Computed values

crystal  space group  system  theory  remark  result
indium gallium oxide (amorphous, 1 In per 2 Ga)  -  O atom (bonded to 2 In and 1 Ga; 2.96 Å from the defect) at interstitial H (charge -1; as a hydroxyl; nearest metals Ga at 2.4 Å, Ga at 2.4 Å, Ga at 2.5 Å, Ga at 2.7 Å and In at 2.9 Å)  r2SCAN  not checked against measurements; a learned potential made the glass; metals trap two of the electrons, and in HSE06 such forms are almost never as stable as charge +1; includes a lasting rearrangement of the glass; without the cell's charged background, about 0.2 eV higher per unit of positive charge; with the core hole its sign may differ  initial-state O 1s binding-energy shift (relative to its element's mean in the defect-free film) -0.44 eV; initial-state O 1s binding-energy shift (relative to the same atom without the defect) -0.23 eV
4H-SiC  -  nitrogen–nitrogen complex (N_i–N_C), most stable geometry for each charge state  DD-r²SCAN  not checked against measurements  relaxation volume (charge 0) 9.0 Å³; slope of the formation energy with tensile biaxial strain in the (001) plane (charge 0) -281 meV/%; slope of the formation energy with tensile strain under uniaxial stress along [100] (charge 0, minimum over orientations) -181 meV/%; slope of the formation energy with tensile strain under uniaxial stress along [100] (charge 0, maximum over orientations) 26 meV/%
an As vacancy near the interface of Al2O3 on Ga-terminated GaAs(001)  -  7.6 Å into the GaAs from interface 1, the upper cation-terminated (001) face of GaAs against Al2O3, at a site bonded to 4 Ga  HSE06  one site in one model; the defect moves or rebonds away from this site; this method missed its lab check  isotropic Ga-69 hyperfine coupling of the atom with the most spin (charge state -2) 620.5 MHz
gaseous Fe(C4H6)  -  name: (butadiene)iron  G0W0@ωB97X-D3(BJ)//ωB97X-D3(BJ)  not checked against measurements  binding energy of occupied level 13 (counted from the highest, with levels of like energy grouped) 12.6 eV; binding energy of occupied level 14 (counted from the highest, with levels of like energy grouped) 12.8 eV; binding energy of occupied level 15 (counted from the highest, with levels of like energy grouped) 12.9 eV; binding energy of occupied level 16 (counted from the highest, with levels of like energy grouped) 14.0 eV; binding energy of occupied level 17 (counted from the highest, with levels of like energy grouped) 14.1 eV; binding energy of occupied level 18 (counted from the highest, with levels of like energy grouped) 14.5 eV
adsorbed H2 on Al-terminated Ni2Al3(10-11)  -  -  rev-vdW-DF2  -  H-H bond length within the adsorbate 0.75 Å
hexagonal BN  -  aluminum on the boron site (Al_B), S = 1/2 center of roughly Cs symmetry in charge state -1, lattice constants from experiment  r²SCAN on HSE06 geometries  this charge is never the stable one  net spin on all the Al atoms 0.24 electrons; net spin on all the B atoms 0.49 electrons; net spin on all the N atoms 0.27 electrons
amorphous SiO2 with 4.1 OH per nm²  -  band of the bend of OH bonded to Si (mixed with the motion of the slab's own bonds; the 3rd highest in wavenumber of 3 such; 2 modes per cell) at the reacting site after the step O-H* + O-MoOCl3* → (O)2MoOCl2* + HCl (earlier: MoOCl4 binds at O-H and loses Cl as HCl), 1.5 nm² cell  r²SCAN+rVV10  one small patch, and a learned potential made the glass; the product may have lower forms  share of the named motion in the band 65 %
beta-Ga2O3  C2/m  S on O's site next to a vacancy of Ga, on the Ga site with 4 O neighbours at a mean 1.84 Å and the O site with 4 Ga neighbours at a mean 2.01 Å, net spin 1 μB at charge +2 and 0 μB at charge +1, in a metastable form at charge +2 and +1  DD-r²SCAN  it has rearranged away from the named sites; one charge is never the lowest (negative U); the same atoms are lower as another defect; the host also self-traps holes; such barriers missed their lab check, and real ones can be far lower  Marcus capture barrier (hole capture at charge +1) 0.19 eV
reaction Ru(chd)(CO)3* → Ru(cyclo[CH2CHCHCHCHCH])(CO)3* + H* on Ru(10-15) precovered with 11.8 H per nm²  -  1.69 nm² cell, chd: 1,3-cyclohexadiene  harmonic transition-state theory on rev-vdW-DF2  this method missed its lab check on clean surfaces' barriers; may be too fast, as any rise to the separated fragments isn't counted  log10 of the reaction probability per collision from the gas (300 °C, if the layer doesn't block it) 0.0
a shorted capacitor of polar (Pca21) ZrO2 (001) between Pt(110) electrodes  -  8 cation planes thick, fcc Pt strained to fit the film, abrupt single-domain model, polarization counted from cubic fluorite, polarized from bottom to top, with one O moved from the film's outermost layer into the electrode at the top interface, one per 80 Å², neutral cell  r²SCAN+rVV10  not checked against measurements; the electrode is strained by up to 5.3%; an electrode reconstructed; the defect may be spread over several sites  distance from the emptied site to the nearest Zr (after relaxation) 1.91 Å; distance from the emptied site to the nearest Pt (after relaxation) 1.75 Å; distance from the emptied site to the nearest O (after relaxation) 2.15 Å; distance from the moved O to the nearest Pt (after relaxation) 2.01 Å
the aqueous oxidation of the Si-Sb bond of SiH2(OH)-SbH2 (a cluster model of antimony-doped silicon) by peracetic acid  -  3 further explicit waters, etchant at 1 mol/L, multistep oxidation  PBE0-D3(BJ)/SMD//B3LYP-D4  this method missed its lab check; in ωB97M-V/SMD it lies below a neighboring minimum, so is no barrier from that side  Gibbs energy of the first transition state relative to the separated reactants (Si-O forms and H transfer, 25 °C) 70.7 kJ/mol
germanium (100) surface in the 2×1 reconstruction with one hydrogen atom at each end of every dimer  -  etch step (*Ge)2(*GeH)GeH + HF(g) → (*Ge)2GeHF + *GeH2 (HF breaking the Ge-Ge dimer bond), in-plane cell area of 1.28 nm²  transition-state theory on HSE06-D3(BJ)//r²SCAN+rVV10 with a ωB97M-V cluster correction  r2SCAN+rVV10 missed its lab check on barriers  log10 of the rate constant of crossing the barrier in s⁻¹ (from the adsorbed state, 25 °C) -13.8; log10 of the rate constant of crossing the barrier in s⁻¹ (from the adsorbed state, 250 °C) -2.6
SiH3SiH2SiH2 adsorbed on a silicon-terminated TaSi2(10-12) slab precovered with 7.9 bromine atoms per nm²  -  A = 1.53 nm²  optB88-vdW//rev-vdW-DF2  the same calculation in rev-vdW-DF2 missed its lab check on clean surfaces; the surface itself rearranges; the layer rearranges into a higher form than its reference, and a lower one may exist; the layer has a lower arrangement that the search missed; may include a further rebuilding of the surface  formation energy (against SiH4(g) and H2(g)) -0.03 eV
the aqueous cleavage of the Si-O bond of Si(CH3)3-OH (a cluster model of a low-k organosilicate) by acid hydrolysis with H3O⁺  -  3 further explicit waters, etchant at 1 mol/L, direct path with no adduct  ωB97M-V/SMD//B3LYP-D4  this method missed its lab check; a lower path may exist; probably too high, as the hydronium must stay beside the bond  Gibbs energy barrier at 25 °C (largest rise from the reactants or any minimum reached first) 66.8 kJ/mol; log10 of the Eyring rate per bond in s⁻¹ (25 °C, 1 mol/L of etchant) 1.1; log10 of the second-order Eyring rate constant per bond in L mol⁻¹ s⁻¹ (25 °C, dilute limit) 1.1
free-standing TiO2(110) thin film (rutile, P42/mnm, 6 cation layers)  -  2×1, no adsorbates, 1 Ta_Ti + 1 N_O / 38 Å², dopants in cation layer 2 counted from the surface  one-shot HSE06 on r²SCAN+rVV10 orbitals and geometries  not checked against measurements; one-shot gaps come out too wide in this compound; the k-mesh can miss a band edge  electron affinity (face near the dopants) 4.47 eV; electron affinity (far face) 4.36 eV; computed band gap (counting any surface states) 3.68 eV
atomic H adsorbed on Si-terminated MnP-type RhSi(011) (axes b < a < c) precovered with 10.1 Si per nm²  -  1.58 nm² cell  rev-vdW-DF2  the surface itself rearranges; the search may have missed a lower arrangement of the layer  shortest bond from adsorbate H to surface Si 1.50 Å
In dangling bond (back-bonded to two P and one O) near the Al2O3/In-terminated InP(001) interface  -  0.4 Å into the InP from interface 2, the lower cation-terminated (001) face of InP against Al2O3, total charge +1, reaction: In-H + H in a bond of the channel → bare In + H2  r²SCAN + transition-state theory with a kT/h prefactor  one path at one site in one model; the bonds that change differ from those named; not checked against measurements  log10 of the zero-point-corrected reverse rate per second (at 125 °C) -3.2; log10 of the zero-point-corrected reverse rate per second (at 400 °C) 3.6
β-phase PbF2(111)  -  reaction Pb* + 2 F* + SiCl4(g) → Pb vacancy + PbFCl(g) + SiFCl3(g) at a top Pb atom (originally bonded to 7 F), cell area 1.35 nm²  RPBE//r²SCAN+rVV10  r2SCAN+rVV10 missed its lab check on which materials etch; may include a rearrangement of the surface; the vacancy's form may be peculiar to r2SCAN+rVV10  overall reaction energy per atom removed 2.11 eV
amorphous multicomponent oxide with In, Ga and Zn cations in a mole ratio of 1:1:2  -  Zn atom (neighbours O at 2.00, 2.07, 2.15 and 2.34 Å; H at 1.64 Å; nearest metal In at 3.02 Å; 1.64 Å from the defect) at an O vacancy holding one H (charge -1; as H on metal; the missing O was bonded to 1 In and 3 Zn; nearest metals Zn at 1.7 Å, In at 1.8 Å, Zn at 2.2 Å, Zn at 2.5 Å and Zn at 3.5 Å)  r2SCAN  such values missed their lab check; a learned potential made the glass; it may ionize in a larger cell; metals trap two of the electrons, and in HSE06 such forms are almost never as stable as charge +1  quadrupole coupling C_Q of ⁶⁷Zn -18.1 MHz; field-gradient asymmetry η 0.38
polar orthorhombic ZrO2 (space group 29) with a cation-site Sn fraction of 6.25%  -  (111) film, +2% epitaxial strain, one Zr30Sn2O64 SQS supercell  r²SCAN+rVV10  not checked against measurements  mean static permittivity (at fixed strain) 27.1; static permittivity normal to the film (at fixed strain) 26.0; mean optical permittivity 5.00; static permittivity along the long axis a (at fixed strain) 20.9; static permittivity along b (at fixed strain) 29.1; static permittivity along the polar axis c (at fixed strain) 31.4
O vacancy with added H near the amorphous La2O3/amorphous SiO2 interface  -  2.4 angstroms inside the La2O3 (amorphous) from interface 1  HSE06  one site in one model; a lower electronic state wasn't relaxed; a broken-symmetry spin state; includes a wider rearrangement of the stack; not checked against measurements  binding energy (positive if bound) relative to interstitial H 5.5 Å into the amorphous La2O3 (Fermi level at the CBM of amorphous La2O3) -0.50 eV
Zn diffusion along the coincidence interface of Cu(111) with bcc Ta(110)  -  matched at 14:10 surface cells, rotated by 10.2°, Ta strained by 3.1% and -2.7%  RPBE  the same calculation in r2SCAN missed its lab check; an idealized interface  activation energy including any defect formation (along [-101]) 1.49 eV; activation energy including any defect formation (along [1-21]) 1.49 eV; activation energy in the easiest direction minus the bulk's -0.15 eV; activation energy in the easiest direction minus the bulk's, plus the segregation energy -0.20 eV
bare Pt(111)  -  ordered monolayer of the thiol C11H25NS (R-SH → RS* + ½ H2, R = 11-aminoundecyl)  optB88-vdW on rev-vdW-DF2 geometries  this kind of calculation missed its lab check  packing density with the lowest energy per molecule (out of 3.75, 4.28 and 5) 3.75 molecules/nm²
unsupported (001) nanosheet comprising 6 cationic layers of orthorhombic Pca21-ZrO2  -  polarization along the c axis, 1×2 cell, 2 added OH⁻ ions on the positive face and 2 added H⁺ ions on the negative face, 1 La_Zr with 1 F_O in the 53 Å² cell, dopants in the outer cation layer of the negative polar surface  r²SCAN+rVV10  not checked against measurements; sensitive to the arrangement of H  change on doping in the vacuum-level step (polarization's positive face minus polarization's negative face) -0.11 eV
InAs (F-43m) with Zr on 3.12% of the In sites (5.6×10²⁰ cm⁻³)  -  periodic array of neutral dopants, at the undoped r2SCAN+rVV10 lattice, site symmetry 222, no spin-orbit coupling  r2SCAN  not checked against measurements; another form is close in energy, and other methods may prefer it; dopant states pin the Fermi level, so the carrier count is an estimate  Fermi level above the conduction band edge 0.850 eV
first transition state in the aqueous cleavage of the Hf-O bond of Hf(OH)3-OTi(OH)3 (a cluster model of doped or mixed HfO2) by HF2⁻  -  3 further explicit waters, etchant at 1 mol/L, a path on which the metal first binds the new group; at this point: Hf-F forms  B3LYP-D4/C-PCM  -  magnitude of the imaginary frequency 117 cm-1; Hf-F distance (forming bond) 2.861 Å
As dangling bond (backed by one Al, one Ga and one In) with added SH near the interface of Al2O3 on As-terminated In0.5Ga0.5As(001)  -  1.1 Å inside the In0.5Ga0.5As from interface 1, where its top As-terminated (001) surface meets Al2O3  HSE06  one site in one model; the passivant doesn't stay bonded at the defect; the defect moves or rebonds away from this site  net spin moment (charge state 0) 0.00 μB
a-SnO2  -  one He atom, at one cell's bottleneck, in a ring of 4 Sn and 4 O atoms, centred 1.56 Å from the nearest atom of the undisturbed glass, closest contacts He to O 1.96 Å and He to O 1.98 Å, at the transition state  r²SCAN+rVV10  a learned potential made the glass  Bader charge of He -0.04 e; largest displacement of an atom of the glass 0.45 Å; strain energy of the glass 0.48 eV
Ti2AlC  P6_3/mmc, #194  chlorine trapped by the carbon vacancy, Cl at a site neighboring 6 Ti  r2SCAN  -  shortest Cl-Ti distance 2.28 Å; distance of Cl from the nearest ideal C site (a vacated one) 0.00 Å
amorphous multicomponent oxide with In, Ga and Zn cations in a mole ratio of 3:1:1  -  In atom (neighbours O at 2.09, 2.26, 2.27, 2.29, 2.31 and 2.34 Å; nearest metal Ga at 3.08 Å; 3.84 Å from the defect) at an O vacancy (charge +2; the missing O was bonded to 2 In and 1 Ga; nearest metals Ga at 1.8 Å, In at 2.0 Å, In at 2.5 Å, In at 3.4 Å and Zn at 3.5 Å)  HSE06 ΔSCF on r²SCAN geometries  not checked against measurements; a learned potential made the glass; includes a lasting rearrangement of the glass; without the cell's charged background, about 0.2 eV higher per unit of positive charge  core-level In 3d binding-energy shift (relative to its element's mean in the defect-free film) 0.91 eV
gaseous Ru(vtms)(CO)3  -  name: tricarbonyl(vinyltrimethylsilane)ruthenium  ωB97M-V without VV10//ωB97X-D3(BJ)  not checked against measurements  mean static electronic polarizability 24.7 Å³
gallium zinc oxide (amorphous, 1 Ga per 2 Zn)  -  O atom (neighbours Zn at 1.86 Å (which has 3 O), Ga at 1.87 Å (4 O), Ga at 1.97 Å (4 O); 2.21 Å from the defect) at an O vacancy (charge +2; the missing O was bonded to 1 Ga and 3 Zn; nearest metals Ga at 2.1 Å, Zn at 2.2 Å, Zn at 2.4 Å, Zn at 3.1 Å and Zn at 3.1 Å), broadened by 1 eV, energy scale aligned to the experimental peak of ZnO  r²SCAN with half a core hole  such values missed their lab check; a learned potential made the glass  onset of the O K-edge absorption (where the cross-section reaches 0.25 Mb) 532.25 eV; centroid of the O K-edge absorption (over 528 to 548 eV) 539.01 eV; peak energy of the O K-edge absorption (1st of 2 peaks) 535.7 eV; peak energy of the O K-edge absorption (2nd of 2 peaks) 542.9 eV